## Li5Sn2 [R-3m], (0001) face, 6.6 Å thick film
PBE+SOC results
workfunction: 2.82 eV

## CoPd2Ni [Pmmm], (1 1 0) face, 8.5 Å thick film
LDA results
workfunction: 5.41 eV

## Hf2CuAl3 [Cm], (0 1 0) face, 4.3 Å thick film
PBEsol results
workfunction: 4.48 eV

## CaF2-type NiSi2, (1 1 1) face, 15.7 Å thick film
LDA results
workfunction: 4.79 eV
measured: NiSi2 (Fm-3m): work function 5.03 eV

## NiZnInSb [P3m1], (11-20) face, 6.4 Å thick film
PBE results
workfunction: 4.50 eV

## ZrTi4N5 [I4/m], (0 0 1) face, 4.3 Å thick film
PBEsol results
workfunction: 2.57 eV

## Pt2GeSi [Pmn2_1], (1 0 0) face, 3.6 Å thick film
PBEsol results
workfunction: 4.88 eV

## Cr2PAs [Pmn21], (100) surface, 4.7 Å film
PBE results
remark: doubtful
workfunction: 4.65 eV

## Pd2GeSi [Pmn2_1], (1 0 0) face, 7.0 Å thick film
revPBE results
workfunction: 4.28 eV

## fcc Ag, (0 0 1) face, 4.1 Å thick film
PBEsol results
workfunction: 4.58 eV
measured: work function 4.64 eV (fcc, single crystal, (001) face)

## millerite (NiS) [R3m], (11-20) surface, 4.7 Å film
PBEsol results
workfunction: 5.15 eV

## TaPtAl2 [Pmc2_1], (0 1 0) face, 5.7 Å thick film
PBEsol results
workfunction: 4.02 eV

## HfTa2C3 [P-3m1], (10-10) face, 11.0 Å thick film
LDA results
workfunction: 4.68 eV

## D019 NbCo3, (0001) face, 4.1 Å thick film
PBE results
workfunction: 4.64 eV

## TaW6 [C2/m], (0 0 1) face, 7.0 Å thick film
PBE results
workfunction: 3.50 eV

## ScInN2, (010) film, thickness ≈ 8 Å, indexed as {110} in the underlying cubic cell, Al substituted for the outermost Sc
r2SCAN results
workfunction: 5.02 eV

## D023 ZrAl3 [I4/mmm], (1 0 0) face, 8.0 Å thick film
PBEsol results
workfunction: 4.31 eV
measured: ZrAl3 (phase not stated): work function 3.31 eV (1400 K, approximate)

## Mn2IrAu [P4/mmm], (1 1 0) face, 5.9 Å thick film
PBE results
remark: not the ground state
workfunction: 4.36 eV

## Ge2BiSbTe5 [Cm], (010) surface, 9.2 Å film
PBE results
workfunction: 4.62 eV

## Zr3Ga2 [P4/mbm], (1 0 0) face, 7.3 Å thick film
LDA results
workfunction: 3.96 eV

## TiRuNiAl [P4mm], (1 1 0) face, 6.4 Å thick film
r2SCAN results
workfunction: 4.64 eV

## HfNi2Si2 [I4/mmm], (1 0 0) face, 7.4 Å thick film
r2SCAN results
workfunction: 4.73 eV

## Ca2AgSi [Amm2], (010) surface, 7.8 Å film
LDA results
workfunction: 3.11 eV

## beta1-NiZn, (1 1 0) face, 11.3 Å thick film
PBEsol results
workfunction: 4.64 eV